Computed values

[r2SCAN+rVV10] amorphous SiO₂ with 4.1×10¹⁴ OH/cm², reaction O-H* + O-V(NMe2)3* → (O)2V(NMe2)2* + HNMe2 (later ligand exchange; following O-H* + V(NMe2)4 → O-V(NMe2)3* + HNMe2; the grafted V is bonded to one O of the surface), 1.45 nm² surface cell (remark: one patch of a glass that a learned potential made): transition-state interatomic distance of the H–N bond made in the reaction = 1.30 angstrom, transition-state interatomic distance of the V–O bond made in the reaction = 3.46 angstrom, d(O–H) at the TS (bond cleaved) = 1.21 angstrom, d(V–N) at the TS (bond cleaved) = 1.95 angstrom, lower-bound estimate of the transition structure's imaginary frequency = 750 cm⁻¹
[r2SCAN+rVV10] β-phase Si₃N₄(0001) at coverages of 6.0 NH₂ nm⁻² and 6.0 NH nm⁻², reaction N-Ta(NH2)(NMe2)3* + NH3 → N-Ta(NH2)2(NMe2)2* + HNMe2 (co-reactant's ligand exchange; following N-H* + Ta(NMe2)5 → N-Ta(NMe2)4* + HNMe2 and then N-Ta(NMe2)4* + NH3 → N-Ta(NH2)(NMe2)3* + HNMe2; the grafted Ta is bonded to one NH of the surface), 1.50 nm² supercell: TS bond length of the new H-N bond = 1.33 angstrom, TS bond length of the new Ta-N bond = 2.30 angstrom, TS bond length of the scissile N-H bond = 1.26 angstrom, TS bond length of the scissile Ta-N bond = 2.29 angstrom, lower bound on the imaginary barrier frequency ω‡ = 1111 cm⁻¹
[r2SCAN+rVV10] OH-covered a-InGaZnO₄ with 6.9 OH sites per nm², reaction O-H* + W(NtBu)2(NMe2)2 → O-W(NtBu)2(NMe2)* + HNMe2 (first ligand exchange), 1.16 nm² supercell (remark: crowded by its periodic images; one patch of a glass that a learned potential made): TS bond length of the new H-N bond = 1.73 angstrom, TS bond length of the new W-O bond = 2.13 angstrom, TS bond length of the scissile O-H bond = 1.01 angstrom, TS bond length of the scissile W-N bond = 2.08 angstrom, lower bound on the imaginary barrier frequency ω‡ = 222 cm⁻¹
[r2SCAN+rVV10] otherwise clean InN(112̄0) surface, reaction OH* → O* + H* (decomposition of an adsorbed fragment; the group's H moves to a surface N atom that is three or more bonds from its site, and its O atom bonds to a surface In atom that is two bonds from its site) at two bonded surface atoms (In-OH and N-H), 1.40 nm² surface cell (remark: the reference surface relaxed to a lower form): transition-state interatomic distance of the H–N bond made in the reaction = 1.22 angstrom, transition-state interatomic distance of the O–In bond made in the reaction = 2.28 angstrom, d(O–H) at the TS (bond cleaved) = 1.32 angstrom, lower-bound estimate of the transition structure's imaginary frequency = 1191 cm⁻¹